DFT results

Compound & Space group & Case & Theory & Remark & Result \\
\hline
amorphous InGaZnO4 & - & In atom (bonded to 5 O and 1 H; to 5 O without the defect; 1.97 Å from the defect) at interstitial H (charge -1; as H on metal; nearest metals In at 1.9 Å, In at 2.0 Å, Zn at 3.3 Å, Zn at 3.3 Å and Ga at 3.3 Å) & HSE06 on r2SCAN geometries & such values missed their lab check, which had only other elements; a learned potential made the glass; usually not the lowest form at this charge & quadrupole coupling C_Q of ¹¹⁵In 202 MHz \\
diamond-cubic Ge & Fd-3m & Pt migration by the interstitial mechanism, path: the lowest for long-range travel, charge 0 & GGA-PBEsol & - & migration barrier 0.36 eV \\
monoclinic HfO2 & P21/c & S on O's site, charge -1, spin 1/2, on the O site with 3 Hf at a mean 2.08 Å, about C1 symmetry & HSE & - & net spin on all the Hf atoms 0.67 electrons; net spin on all the O atoms 0.32 electrons; net spin on all the S atoms 0.01 electrons \\
4H-SiC & - & F interstitial complexed with a N dopant on a C site, 4H polytype, charge +1, spin 1/2, on the quasi-cubic site of C, about Cs symmetry, nucleus: C with 4 Si at 1.87 to 1.89 Å, 4.31 Å from the atom with the most spin & DD-PBE0 on HSE06 geometries & this charge is never the stable one & isotropic ¹³C hyperfine coupling a 4.07 MHz; axial ¹³C hyperfine coupling b (A∥ = a + 2b) 0.45 MHz; net spin on the atom (in its Voronoi cell) 0.003 electrons \\
formation of the ScCl₃⁻ product ion from gas-phase ScCl₃(AsH₃)⁻ by AsH₃ loss & - & - & ωB97M-V//ωB97X-D3(BJ) & not checked against measurements & dissociation energy at 0 K 0.08 eV \\
decomposition of chemisorbed or physisorbed CH₃CHCH₂ to surface-bound CH₂CHCH₂ and H on Al/Co-terminated CoAl(110) & - & - & rev-vdW-DF2 & - & C-H distance in the transition state (breaking bond) 1.46 Å; magnitude of the transition state's imaginary frequency (rigid slab) 843 cm-1; net Bader charge on the adsorbate in the transition state -0.53 e; zero-point correction to the forward barrier -0.11 eV \\
α-cristobalite SiO2(101) with 4.9 Cl per nm² & - & reaction Cl* + aniline → NHPh* + HCl, 1.63 nm² cell & r2SCAN+rVV10 & - & length of the new N-Si bond in the product 1.69 Å \\
the 180° domain wall on (010) in polar orthorhombic (Pca21) Hf0.929Si0.071O2 & - & with the tetragonal pattern reversed and the polar layers in register, which is locally Pbca, one random arrangement of 168 sites & r2SCAN+rVV10 & - & lattice constant a (of a single domain) 5.273 Å; lattice constant b (of a single domain) 4.994 Å; lattice constant c (of a single domain) 5.014 Å \\
CHCHC(a) → CCHC(a) + H(a) on the Rh(111) surface with a preadsorbed iodine density of 4.0 atoms/nm² & - & surface cell area 1.01 nm² & optB88-vdW//rev-vdW-DF2 & not checked against measurements & reaction energy (each species adsorbed separately) 0.44 eV \\
gas-phase reaction Ta(NMe2)4 → Ta(NMe2)3 + NMe2 & - & - & a collision-limit estimate on PBE0-D3(BJ) & not checked against measurements & log10 of an upper bound on the high-pressure rate constant in s⁻¹ (200 °C) -18.7; log10 of an upper bound on the high-pressure rate constant in s⁻¹ (300 °C) -12.1; log10 of an upper bound on the high-pressure rate constant in s⁻¹ (400 °C) -7.5 \\
gas-phase DEA pathway of GeH₂(NH₂)₂ with GeH₂(NH₂)⁻ as the ionic fragment and NH₂ as the neutral fragment & - & - & B2GP-PLYP-D3(BJ)//ωB97X-D3(BJ) & not checked against measurements & thermochemical threshold energy at 0 K 2.27 eV \\
unmodified ruthenium (0001) & - & ordered monolayer of the phosphonic acid C6H7O3P (R-PO(OH)2 → RPO3H* + ½ H2, R = phenyl), 4.54 molecules/nm², 2 per cell & rev-vdW-DF2 & this kind of calculation missed its lab check; such tilts were far too large & mean tilt of the tails from the surface normal 4.5 degrees \\
gaseous Be(OH)2⁺ & - & doublet, cation of: dihydroxoberyllium & ωB97X-D3(BJ) & - & zero-point energy 0.679 eV; lowest harmonic wavenumber 137 cm-1; highest harmonic wavenumber 3995 cm-1 \\
Si dangling bond back-bonded to two Si and one O near the Al₂O₃/Si(001) interface & - & 0.6 Å into the Si from interface 1, the upper (001) face of Si against Al2O3, total charge 0, reaction: Si-H + H2O → Si-OH + H2 & HISS + transition-state theory with a kT/h prefactor & one path at one site in one model; not checked against measurements & log10 of the zero-point-corrected forward rate per second (at 125 °C) -4.1; log10 of the zero-point-corrected forward rate per second (at 400 °C) 3.1; log10 of the zero-point-corrected reverse rate per second (at 125 °C) -4.7; log10 of the zero-point-corrected reverse rate per second (at 400 °C) 2.7 \\
alpha-Ga2O3 & R-3c & interstitial B, with the pure elements as reservoirs & rev-vdW-DF2 with HSE06 band edges & a lower state may be missing; not checked against measurements & formation energy with Fermi level in mid gap -2.21 eV; most stable charge with Fermi level in mid gap 3 e \\
scission of the Si-N bond of Si(NHSiH₃)(NH₂)₂-NHSiH₃ (a Si3N4 model cluster) by HF₂⁻ in aqueous solution & - & 3 additional explicit water molecules, 1 M etchant, associative mechanism & ωB97M-V/SMD//B3LYP-D4 & this method missed its lab check; the change with temperature is unreliable; probably overstates the barrier, as another protonated group would leave first; ωB97M-V's Si-N barriers are far below those from measured etch rates & Gibbs energy barrier at 80 °C (largest rise from the reactants or any minimum reached first) 66.3 kJ/mol; log10 of the Eyring rate per bond in s⁻¹ (80 °C, 1 mol/L of etchant) 3.1 \\
bare Si(100) p(2×2) surface with tilted dimers & - & Al atom (in CH3AlCl; bonded to C and Cl, and to 2 Si of the surface) of reacted AlMe2Cl (split into CH3AlCl (on Si) and CH3 (on Si)), at a coverage of 0.85/nm² & r2SCAN on r2SCAN+rVV10 geometries & other products may be lower & Bader charge of Al (ground state) 2.12 e; Bader charge of Al (with the core hole, counting its charge) 1.43 e; adsorbate's gain of Bader electrons with the core hole (which overstates the charge transfer) 1.26 \\
interstitial H near the interface of pseudomorphic Si0.75Ge0.25 on Si(001) & - & 1.3 Å into the Si0.75Ge0.25 from interface 1, bonded to 2 Si at charge +1, bonded to 1 Si at charge -1 & r²SCAN & one site in one model; a metastable level in HSE06; its depth differs with its charge; the same calculation in HSE06 missed its lab check & transition level above valence band of Si0.75Ge0.25 (+1/0) 0.39 eV \\
hydroxylated α-Al₂O₃(0001) with a bridging OH density of 15.3 nm⁻² & - & band of the bend of OH bonded to two Al (the 2nd highest in wavenumber of 3 such; 2 modes per cell) at the reacting site before the step O-H* + HfI4 → O-HfI3* + HI, cell area 1.4 nm² & r2SCAN+rVV10 & such values missed their lab check in r2SCAN+rVV10; less sure, as it couples to atoms that were held & harmonic wavenumber (intensity-weighted mean) 806 cm-1; harmonic wavenumber with D in place of H 635 cm-1 \\
wet-etch step in which HF in water breaks the W-O bond of the WO₃ cluster model WO₂(OH)-OWO₂OH & - & 3 additional explicit water molecules, 1 M etchant, alternative to the lowest pathway found, incoming group binds to the metal first & DLPNO-CCSD(T)/CBS//B3LYP-D4 plus ωB97M-V/SMD solvation & this method missed its lab check; the metal has fewer neighbors than in many solids, so may react far more easily than its film; the metal may hold too few waters; ωB97M-V's barriers on metals are below measured ones; forms with a further bridge, which can be much lower, were left out & Gibbs energy barrier at 25 °C (largest rise from the reactants or any minimum reached first) 60.2 kJ/mol \\
EtSH adsorbed on bare bixbyite In2O3(111) & - & coverage 0.56 per nm², reacted: split into C2H5S (on In) and H (on O), 1 S-H bond opened & HSE06-D3//r2SCAN+rVV10 & not checked against measurements; other products may be lower & reactive adsorption energy from the gas (negative if exothermic) -2.56 eV \\
cubic BAs & - & C dopant on an As site, q = -1, n_def = 1 × 10²⁰ cm⁻³, no scattering by free carriers & HSE06 (partly with r2SCAN force constants) + T-matrix and Boltzmann transport & the same calculation in r2SCAN missed its lab check on dopants that give free carriers; from a small supercell, whose images affect the defect strongly & reduction of the lattice thermal conductivity at 300 K 86 %; added thermal resistivity at 300 K 3.7 m K/kW \\
LiNbO3-type LiTaO₃ & - & Mo interstitial & r2SCAN with HSE06 band edges & a lower state may be missing; an unsure finite-size correction; the guest may have taken a host atom's site & zero phonon line (hole capture at charge +4) 2.73 eV; relaxation energy (hole capture at charge +4) 1.02 eV; mean phonon energy (hole capture at charge +4) 71 meV; lower bound on the Huang Rhys factor (hole capture at charge +4) 14.4; classical barrier to nonradiative capture (hole capture at charge +4) 0.72 eV; emission width at 300 K (hole capture at charge +4) 0.67 eV \\
single Cr atom on free-standing monolayer 1H-TaS₂ with one S of the top layer substituted by O & - & - & RPBE on rev-vdW-DF2 geometries & the same calculation in r2SCAN+rVV10 missed its lab check & binding energy (at its deepest site, against the free atom, positive if bound) 2.97 eV; energy relative to the free atom (at the transition state for passing through) -0.22 eV; energy relative to an adatom on the pristine sheet (at its deepest site) -0.09 eV; energy relative to an adatom on the pristine sheet (at the transition state for passing through) 2.67 eV \\